With r2SCAN on HSE06 geometries, we obtain for Zr on Al's site next to Zr on Al's site in wurtzite AlN (P63mc) (charge +1, spin 1/2, about Cs symmetry, nucleus: N with 3 Al at 1.87 to 1.89 Å and 1 Zr at 2.09 Å, 2.09 Å from the atom with the most spin, mean of 2 alike) (remark: in a test radical the isotropic part was over 25% off the all-electron value) an a_iso(¹⁴N) of 9.34 MHz and a dipolar hyperfine coupling T of ¹⁴N (A∥ = A_iso + 2T) of 1.87 MHz.
Calculations on the H_i-C_B associate in h-boron nitride (at the measured lattice, charge +1, spin 1/2, about C3v symmetry, nucleus: N with 1 C at 1.43 Å and 2 B at 1.47 Å, 2.03 Å from the atom with the most spin, mean of 3 alike) with HSE (remark: this charge is never the stable one) yield an a_iso(¹⁴N) of 10.8 MHz, a dipolar hyperfine coupling T of ¹⁴N (A∥ = A_iso + 2T) of 8.82 MHz, a ¹⁴N quadrupole coupling constant e²qQ/h of 2.65 MHz, an asymmetry of the EFG tensor of 0.18, a Voronoi spin population of the atom of 0.157 electrons and an integrated s spin density inside the atomic PAW sphere of 0.006 electrons.
With DD-PBE0 on HSE06 geometries, we obtain for Mn on Ga's site next to a vacancy of N in wurtzite GaN (P63mc) (charge -1, spin 2, about C1 symmetry, nucleus: N with 4 Ga at 1.94 to 1.95 Å, 4.31 Å from the atom with the most spin) (remark: may be spin-contaminated) an a_iso(¹⁴N) of -3.13 MHz, a dipolar hyperfine coupling T of ¹⁴N (A∥ = A_iso + 2T) of -0.24 MHz, a ¹⁴N quadrupole coupling constant e²qQ/h of 0.25 MHz and a Voronoi spin population of the atom of -0.028 electrons.